Calculated properties

According to r²SCAN+SOC, tin-site arsenic (site 2 of 2) in trigonal tin silicide SnSi₃ (space group P3m1) (substituted fraction x = 1/8) has a N(E) within ~0.4 eV of E_F of 0.152 states/eV per atom.
According to DFT (r2SCAN), a neutral In-on-Sn antisite in In9GaSn2 (space group P4/mmm) (24-atom cell) has a N(E) within ~0.4 eV of E_F of 0.465 states/eV per atom.